First-principles data

r2SCAN run on amorphous Ga-Zn oxide (Ga:Zn = 1:1), Zn atom (neighbours O at 1.93, 1.99 and 2.06 Å; nearest metal Ga at 2.86 Å; 2.28 Å from the defect) with the most spin in its sphere at an O vacancy holding one H (charge 0; as H on metal; the missing O was bonded to 2 Ga and 1 Zn; nearest metals Ga at 1.7 Å, Ga at 1.9 Å, Zn at 2.3 Å, Zn at 3.0 Å and Zn at 3.3 Å) (remark: a learned potential made the glass; it may ionize in a larger cell; this form is never the stable one in HSE06) finished: net s spin on the atom (in its PAW sphere) = 0.076 electrons, net p spin on the atom (in its PAW sphere) = 0.052 electrons, net d spin on the atom (in its PAW sphere) = 0.005 electrons
RPBE//rev-vdW-DF2 run on H2O adsorbed on Si/Ti-terminated Ti5Si3(0001) (remark: the same calculation in rev-vdW-DF2 missed its lab check on binding energies; the program warned about an electronic state) finished: harmonic free energy of adsorption at 10 Pa (200 °C) = 0.58 eV, harmonic free energy of adsorption at 10 Pa (300 °C) = 0.79 eV, harmonic free energy of adsorption at 10 Pa (400 °C) = 1.00 eV
LAK ΔSCF on r2SCAN geometries run on amorphous In-Ga oxide (In:Ga = 1:1), O atom (neighbours Ga at 1.84 Å (which has 4 O), In at 2.07 Å (5 O), In at 2.24 Å (6 O)), defect-free, quenched sample 6 (remark: not checked against measurements; a learned potential made the glass) finished: core-level O 1s binding-energy shift (relative to its element's mean in the defect-free film) = 0.02 eV
HSE06 on r2SCAN+rVV10 geometries run on HfO2:(Ca,Nb) in the polar Pca2₁ phase, on 6.25% and 12.5% of cation sites respectively, unstressed, one Hf26Nb4Ca2O64 SQS, uniform polarization inversion, SA-type oxygen displacement across the cation planes, Pbcm structure on the path (remark: not checked against measurements) finished: switching barrier = 173.1 meV per formula unit
r2SCAN+rVV10 run on tetragonal P42/nmc HfO2 with N occupying 3.12% of anion sites and compensating V_O on 1.56% of O sites, in its most stable orientation for a coherent match to the (001) plane of the polar polymorph under -2% biaxial strain, Hf32O61N2 supercell (remark: the tetragonal cell is distorted, and is tetragonal only on average) finished: density = 10.665 g/cm³, effective polar phonon frequency = 235 cm-1
r2SCAN on r2SCAN+rVV10 geometries run on surface-hydroxylated m-HfO2(001) (7.6 OH_br/nm²), intact adsorbed acetic acid, adsorbate coverage of 0.95 per nm² (remark: at best metastable, as a reacted form is lower) finished: shift of the vacuum level by the adsorbate (relative to the adsorbate-free surface) = -0.57 eV
HSE06-D3(BJ) on r2SCAN+rVV10 geometries run on PtSSe on ZrS2 with the Se plane at the interface (Se-Pt-S upward), sliding from AbC AbC to AbC BcA stacking, bottom-up stacking notation, uppercase anions, strained into a commensurate 1×1 cell (remark: not checked against measurements) finished: change in the electrostatic potential step (vacuum above minus below) = 42.4 mV, switchable 2D polarization (half the magnitude of the change in the vertical dipole per area) = 0.188 pC/m
harmonic transition-state theory on r2SCAN+rVV10//rev-vdW-DF2 run on elementary step MoO2I2* → MoOI2* + O* on I-covered Mo(321) with 5.4 preadsorbed I atoms per nm², A = 1.11 nm² (remark: the same calculation in rev-vdW-DF2 missed its lab check on clean surfaces' barriers; the layer rearranges into a higher form than its reference, and a lower one may exist; the barrier may be far too high, as the path may not begin at the reactant's lowest pose; may be too fast, as any rise to the separated fragments isn't counted) finished: log10 of the forward rate constant in s⁻¹ (200 °C) = 4.0, log10 of the forward rate constant in s⁻¹ (300 °C) = 5.6, log10 of the forward rate constant in s⁻¹ (400 °C) = 6.7
r2SCAN+rVV10 run on short-circuited TiN(111)/Al0.67Sc0.33N(0001)/TiN(111) capacitor with a wurtzite film and Ti-terminated electrodes, 8 cation planes thick, ordered alloy with zigzag chains of the rarer cation, rock-salt TiN strained to fit the film, abrupt single-domain model, with W in place of the metal of the electrode's first plane at its top interface, polarized away from the top interface, planes counted from the interface that the polarization points away from (remark: not checked against measurements; the electrode is strained by up to 5.6%; an electrode reconstructed) finished: out-of-plane polar cation-anion offset in cation plane 1 = 0.59 Å, out-of-plane polar cation-anion offset in cation plane 2 = 0.52 Å, out-of-plane polar cation-anion offset in cation plane 3 = 0.53 Å, out-of-plane polar cation-anion offset in cation plane 4 = 0.54 Å, out-of-plane polar cation-anion offset in cation plane 5 = 0.54 Å, out-of-plane polar cation-anion offset in cation plane 6 = 0.54 Å
HSE06 run on rutile SnO2 [P42/mnm], Cr incorporated on the Sn sublattice (Cr(Sn)), charge +1, spin 1/2, about D2h symmetry (remark: the ground state is unsure) finished: net spin on all the Cr atoms = 1.32 electrons, net spin on all the O atoms = -0.36 electrons, net spin on all the Sn atoms = 0.04 electrons
r2SCAN with semicore states run on amorphous oxide with a metal composition of In:Ga:Zn = 2:1:3, O atom (bonded to 2 In and 2 Zn at 1.94 to 2.28 Å), no defects, quench #4 (remark: such values missed their lab check; a learned potential made the glass) finished: quadrupole coupling C_Q of ¹⁷O = 2.30 MHz
PBEsol on HSE06 geometries run on 4H-SiC [P63mc], Sc on Si's site next to a vacancy of C, 4H polytype, charge 0, spin 1/2, on the hexagonal site of C and the quasi-cubic site of Si, about Cs symmetry, nucleus: Si with 4 C at 1.88 to 1.89 Å, 3.01 Å from the atom with the most spin, mean of 2 alike (remark: the isotropic part lacks core polarization) finished: isotropic ²⁹Si hyperfine coupling a = -15.6 MHz, axial ²⁹Si hyperfine coupling b (A∥ = a + 2b) = -1.69 MHz
harmonic transition-state theory on RPBE//rev-vdW-DF2 run on dissociation of adsorbed RuH2(PF3)4 into adsorbed RuH(PF3)4 and adsorbed H on the Al-terminated (100) surface of RuAl precovered with 13.6 H per nm², A = 1.61 nm² (remark: an adsorbed state may be short-lived; it may split as it lands; only an estimate, as no saddle converged; may be too fast, as any rise to the separated fragments isn't counted) finished: log10 of the forward rate constant in s⁻¹ (200 °C) = 11.6, log10 of the forward rate constant in s⁻¹ (300 °C) = 11.8, log10 of the forward rate constant in s⁻¹ (400 °C) = 11.9
HSE06 run on hexagonal BN, C incorporated on the B sublattice next to Mg incorporated on the B sublattice (C(B)–Mg(B)), at the measured lattice, charge -1, spin 1/2, about C1 symmetry, nucleus: B with 3 N at 1.38 to 1.51 Å, 2.59 Å from the atom with the most spin (remark: this charge is never the stable one; in a test radical the isotropic part was over 25% off the all-electron value) finished: principal ¹¹B hyperfine value (smallest in size) = 0.18 MHz, principal ¹¹B hyperfine value (middle in size) = 1.68 MHz, principal ¹¹B hyperfine value (largest in size) = 6.83 MHz, core-polarization part of the isotropic ¹¹B hyperfine coupling = -3.33 MHz
HSE06 run on α-quartz SiO2 [P3221], Hf incorporated on the Si sublattice next to Hf incorporated on the Si sublattice (Hf(Si)–Hf(Si)), charge +1, spin 1/2, about C1 symmetry, nucleus: Si with 4 O at 1.60 to 1.61 Å, 3.29 Å from the atom with the most spin (remark: the isotropic part lacks core polarization) finished: principal ²⁹Si hyperfine value (smallest in size) = 1.00 MHz, principal ²⁹Si hyperfine value (middle in size) = 2.15 MHz, principal ²⁹Si hyperfine value (largest in size) = 2.35 MHz
transition-state theory on r2SCAN+rVV10 run on bare (010) face of alpha-phase MoO3, ligand transfer O* + CH3COCl → O-CO(CH3)* + Cl*, which hands Cl to a top Mo atom (originally bonded to 6 O), cell area 1.29 nm² (remark: not checked against measurements; the slab may be too thin) finished: log10 of the rate of crossing the barrier in s⁻¹ (from the gas at 1 Torr, per free site, 150 °C) = -10.6, log10 of the rate of crossing the barrier in s⁻¹ (from the gas at 1 Torr, per free site, 250 °C) = -8.4, log10 of the rate of crossing the barrier in s⁻¹ (from the gas at 1 Torr, per free site, 350 °C) = -6.9, log10 of the rate constant of crossing the barrier in s⁻¹ (from the adsorbed state, 150 °C) = -3.1, log10 of the rate constant of crossing the barrier in s⁻¹ (from the adsorbed state, 250 °C) = -0.2, log10 of the rate constant of crossing the barrier in s⁻¹ (from the adsorbed state, 350 °C) = 1.8